Task: estimate the r²SCAN+SOC result for Ta2Nb2Ir5 [Immm] (remark: doubtful: the cells may differ in a second way, such as a distortion that only some of them made, so their differences needn't come from the stated change).
Answer: average DOS within approximately ±0.4 eV of the Fermi level 0.542 states/eV per atom

Task: estimate the PBEsol+U result for a (110)-oriented surface of monoclinic CuIrS$_2$ [P2$_1$/m] (slab thickness = 12.2 Å) (remark: doubtful: it includes the strain energy of another functional's geometry).
Answer: E$_{surf}$ 1.0 J/m^2

Q: What does PBEsol give for the (101) surface of ZnAl2Se4 [I-42m] (4.9 Å film)?
A: The VBM depth below vacuum is 6.2 eV.

Task: estimate the PBE0 result for tellurium on the selenium site in rhombohedral TiSn$_3$S$_6$Se$_2$ [R$\bar{3}$m] (substitution level 1/4).
Answer: calculated maximum gap around the Fermi energy 1.422 eV and calculated energy gap between occupied and unoccupied states 1.422 eV

Q: What does HSEsol give for Pd2Au2Zn [Fmmm]?
A: The average DOS within approximately ±0.4 eV of the Fermi level is 0.215 states/eV per atom.

Task: estimate the r2SCAN result for a (100)-oriented surface of tetragonal Ni$_6$SbTe$_2$ [I4mm] (slab thickness = 3.8 Å).
Answer: E$_{surf}$ 1.1 J/m^2

Task: estimate the r2SCAN result for the (001) surface of HfPdSi [Pnma] (7.5 Å film).
Answer: E$_{surf}$ 2.5 J/m^2

Task: estimate the r²SCAN+SOC result for a (11$\bar{2}$0)-oriented surface of rhombohedral Rb$_4$BeP$_2$ [R$\bar{3}$m] (slab thickness = 14.4 Å) (remark: doubtful: it includes the strain energy of another functional's geometry).
Answer: E$_{surf}$ 0.3 J/m^2